Simulation summary

PBEsol on HSE06 geometries gives As on N's site next to Fe on Ga's site in wurtzite GaN (space group P63mc) (charge +1, spin 2, about C3v symmetry, nucleus: N with 4 Ga at 1.97 to 2.00 Å, 2.66 Å from the atom with the most spin) (remark: may be spin-contaminated) an isotropic ¹⁴N hyperfine coupling a of 0.58 MHz, an axial ¹⁴N hyperfine coupling b (A∥ = a + 2b) of 0.27 MHz, a quadrupole coupling eQVzz/h of ¹⁴N of 0.29 MHz and a net spin on the atom (in its Voronoi cell) of 0.015 electrons.
RPBE predicts that Ru_4 cluster on TiN(111) with NH at 100% of the next-layer N sites (most stable configuration found, no reaction with the surface) (remark: the same calculation in r2SCAN+rVV10 missed its lab check; a much lower form counts as reacted only by a slightly stretched bond; the intact adatom is only metastable; rests on an intact structure that is metastable against reacting with the surface; an idealized termination) has an energy to detach one atom as an isolated adatom of 1.56 eV.
PBEsol on HSE06 geometries gives tungsten on the hafnium site complexed with yttrium on the hafnium site in m-HfO<sub>2</sub> (charge -1, spin 1, about C1 symmetry, nucleus: W with 7 O at 1.99 to 2.19 Å, part of the defect and with the most spin) a net spin on the atom (in its Voronoi cell) of 1.361 electrons.
DD-r²SCAN predicts that Zr on Cd's site in zinc-blende CdTe (space group F-43m) (net spin 0 μB at charge +2 and 1 μB at charge +1) has a transition level above valence band (+2/+1) of 0.95 eV and a transition level below conduction band (+2/+1) of 0.85 eV.
RPBE + defect scattering theory predicts that Cl substituting for Re in an off-center position in Al<sub>6</sub>Re (space group #63) (remark: not checked against measurements; only the initial slope, as a whole at.% may add far less; may depend on the cell's size) has a residual resistivity in the dilute limit (averaged over directions) of 168 μΩ cm per at.%.
binary-encounter-Bethe (BEB) theory on Hartree-Fock orbitals with an ωB97M-V threshold predicts that gaseous SiCl2BrI (name: bromodichloroiodosilane) (remark: this method missed its lab check) has a peak total electron-impact ionization cross section of 17.2 Å².
DD-r²SCAN gives hafnium on the silicon site complexed with a native oxygen interstitial in alpha-quartz SiO<sub>2</sub> (global-minimum configuration found for each charge state) (remark: depends on the cell's size; not checked against measurements) a lowest principal value of the elastic dipole (positive if it expands the crystal) (charge -2, Fermi level at the valence band top) of 0.3 eV, a middle principal value of the elastic dipole (positive if it expands the crystal) (charge -2, Fermi level at the valence band top) of 13.6 eV and a highest principal value of the elastic dipole (positive if it expands the crystal) (charge -2, Fermi level at the valence band top) of 16.0 eV.
RPBE on r²SCAN geometries predicts that Co solute in TaN (space group #189) (Δμ<sub>i</sub> ≤ 0 and vacancy E<sub>f</sub> ≥ 0 as the only bounds on the rich limits, no limits from other compounds) (remark: not checked against measurements; may not be converged with the cell's size; this route is in doubt) has an equilibrium activation energy of diffusion as an interstitial, from its most stable site (Ta-rich) of 4.18 eV and an equilibrium activation energy of diffusion as an interstitial, from its most stable site (N-rich) of 6.14 eV.
r²SCAN + Landauer transport predicts that Co substituting for Sc at the Σ11 (113)[1-10] symmetric tilt grain boundary in L12 Al3Sc (0.9 solute atoms per nm²) (remark: this method missed its lab check on pure metals' clean boundaries; the functionals differ widely on the added resistance; what a magnetic solute adds depends strongly on the functional; the functionals differ on the solute's moment; may not be converged) has a specific resistance of one spin channel alone (spin up) of 3.21 fΩ m² and a specific resistance of one spin channel alone (spin down) of 3.20 fΩ m².
RPBE predicts that one Ag adatom on strained Ta(110) (ε<sub>xx</sub> = ε<sub>yy</sub> = +1.5%) (remark: not checked against measurements) has a hopping diffusion barrier in the easiest direction of 0.240 eV.
DD-RSH-CAM gives bismuth on the scandium site in ScAl<sub>7</sub>N<sub>8</sub> (space group #8) (chemically ordered alloy) (remark: spin-orbit coupling matters here, and is left out) a transition level above valence band (+2/+1) of 2.90 eV, a transition level below conduction band (+2/+1) of 3.11 eV, a transition level above valence band (+1/0) of 3.51 eV and a transition level below conduction band (+1/0) of 2.50 eV.
r2SCAN meta-GGA predicts that nitrogen on the oxygen site complexed with a hydrogen interstitial defect in alpha-SnO (q = 0) has a Bader charge of O (mean over 2 atoms 3.7 Å from the defect's centre) of -1.32 e, a Bader charge of O (one atom 4.0 Å from the defect's centre) of -1.32 e, a Bader charge of O (one atom 4.1 Å from the defect's centre) of -1.31 e, a Bader charge of O (one atom 4.4 Å from the defect's centre) of -1.32 e and a Bader charge of O (one atom 5.5 Å from the defect's centre) of -1.31 e.
HSE06 on r²SCAN geometries predicts that an O atom (bonded to 2 In and 2 Zn; 3.14 Å from the defect) at interstitial H (charge -1; as H on metal; nearest metals In at 1.9 Å, In at 2.0 Å, Zn at 2.8 Å, In at 2.9 Å and Zn at 3.1 Å) in amorphous In-Zn mixed oxide with a molar In-to-Zn ratio of 1:2 (remark: such values missed their lab check; a learned potential made the glass; usually not the lowest form at this charge) has a quadrupole coupling C_Q of ¹⁷O of 3.81 MHz.
HSE06 on r²SCAN geometries predicts that a Zn atom (bonded to 4 O; to 5 O without the defect; 2.82 Å from the defect) at interstitial H (charge -1; as a hydroxyl; nearest metals Zn at 2.5 Å, In at 2.7 Å, Zn at 2.7 Å, Zn at 2.8 Å and In at 3.1 Å) in amorphous 2:1:3 indium-gallium-zinc oxide (remark: such values missed their lab check; a learned potential made the glass; metals trap two of the electrons, and in HSE06 such forms are almost never as stable as charge +1; includes a lasting rearrangement of the glass) has a quadrupole coupling C_Q of ⁶⁷Zn of -25.4 MHz.
DFT (PBEsol) predicts that non-crystalline Mo<sub>36</sub>Si<sub>54</sub>O<sub>10</sub> (melted and then quenched) (remark: its elements have begun to separate, so it may depend on the cell's size; a learned potential made the glass) has a shortest distance from O to the nearest O of 2.24 Å, a shortest distance from O to the nearest Mo of 2.03 Å, a shortest distance from O to the nearest Si of 1.59 Å, a shortest distance from Mo to the nearest Mo of 2.40 Å, a shortest distance from Mo to the nearest Si of 2.33 Å and a shortest distance from Si to the nearest Si of 2.26 Å.
HISS gives amorphous indium gallium zinc oxide (In:Ga:Zn = 4:1:1 in atomic ratio) with interstitial oxygen (site hosting a peroxo group at defect charge 0, one O neighboring Zn at 2.01 Å and In at 2.21 and 2.65 Å, its partner In at 2.20 and 2.26 Å, Fermi level at the bottom of the conduction band, with respect to 1/2 O<sub>2</sub>) (remark: a learned potential made the glass; not checked against measurements, and a related check on crystals missed; one site in one model) a formation energy (charge -2) of -1.65 eV.
HSE06 ΔSCF on r²SCAN+rVV10 geometries predicts that a surface O atom (bonded to H and 5 Mg; donating 2 H bonds to O; level with the adsorbate-free surface's top heavy atom) beside reacted hexafluoroacetylacetone (enol) (split into C5HF6O2 (on Mg) and H (on O)) on clean MgO(100) (surface coverage 0.71 nm⁻²) (remark: its lab check passed, but had no case like this; other products may be lower) has a core-level O 1s binding energy (from the vacuum level of the adsorbate-free surface, calibrated to one measured line) of 536.25 eV and a core-level O 1s binding-energy shift (relative to the substrate's own line) of 2.55 eV.
r²SCAN+rVV10 gives the band of the C-C stretch of CH3 bonded to C (mixed with the rock of CH3 bonded to C; skeletal bend at S bonded to C and two Cu; one mode per cell) at the reacting site after the step EtSH → SEt* + H* (EtSH dissociates at a bond to H) on uncovered (111) face of copper (0.9 nm² supercell) (remark: the product may have lower forms) a share of the named motion in the band of 58 %.
ωB97X-D3(BJ) gives the reactant complex of the gas-phase oxidative addition RuH2(PF3)3 + HI → RuH3I(PF3)3 (singlet) a I-H distance (bond that the reaction breaks) of 1.61 Å, a I-H Mayer bond order (bond that the reaction breaks) of 0.95, a Ru-I distance (bond that the reaction forms) of 2.69 Å, a Ru-I Mayer bond order (bond that the reaction forms) of 0.60, a Ru-H distance (bond that the reaction forms) of 3.45 Å and a Ru-H Mayer bond order (bond that the reaction forms) of 0.00.
r²SCAN + Landauer transport predicts that Ni solute at the fcc Rh Σ3 (112)[1-10] STGB (solute in place of Rh, solute density per area 2.83 nm⁻²) (remark: this method missed its lab check on pure metals' clean boundaries; the functionals differ widely on the added resistance; what a magnetic solute adds depends strongly on the functional; the functionals differ on the solute's moment; may not be converged) has a specific resistance added to the clean boundary's of 0.052 fΩ m², a specific resistance of 0.419 fΩ m², a mean electron reflection probability of 49.2 % and a Landauer conductance per area of 1.174 ×10¹⁵ S/m².
rev-vdW-DF2//r²SCAN+rVV10 gives the reaction AsH2C(CH3)3(g) → AsHC(CH3)3* + H* (dissociative adsorption; AsHC(CH3)3 goes to the Ga atom and H to the As atom) at two top atoms that face each other across a trough (bare Ga and bare As) on clean (110) face of GaAs (surface cell area 1.35 nm²) (remark: r2SCAN+rVV10 missed its lab check on barriers) an activation barrier (from the adsorbed state) of 0.53 eV, a transition-state energy (relative to the separated reactants) of -0.28 eV and a reverse barrier of 0.11 eV.
PBEsol on r²SCAN geometries gives antimony in place of an titanium atom in amorphous Ti<sub>47</sub>N<sub>33</sub>O<sub>20</sub> (site-averaged) (remark: not checked against measurements; a learned potential made the glass) a substitution energy (against bulk Sb and bulk Ti) of 5.80 eV.
LAK on r²SCAN geometries predicts that an H atom (neighbours Ga at 1.63 Å (which has 4 O), Ga at 1.95 Å (5 O); nearest O at 2.44 and 2.44 Å) at interstitial H (charge -1; as H on metal; nearest metals Ga at 1.6 Å, Ga at 2.0 Å, Ga at 2.9 Å, Ga at 3.0 Å and In at 3.1 Å) in amorphous In-Ga mixed oxide with a molar In-to-Ga ratio of 1:2 (remark: such values missed their lab check, which had only other elements; a learned potential made the glass; usually not the lowest form at this charge) has a quadrupole coupling C_Q of ²H of 0.070 MHz and a field-gradient asymmetry η of 0.17.
rev-vdW-DF2 predicts that an adlayer of atomic Br on Al-terminated D023-ZrAl3(110) (1.47 nm² cell) has a work function (0.7 per nm²) of 4.31 eV, a mean Bader charge per adsorbate (0.7 per nm²) of -0.82 e, a work function (2.7 per nm²) of 4.61 eV, a mean Bader charge per adsorbate (2.7 per nm²) of -0.81 e, a work function (4.1 per nm²) of 4.79 eV and a mean Bader charge per adsorbate (4.1 per nm²) of -0.80 e.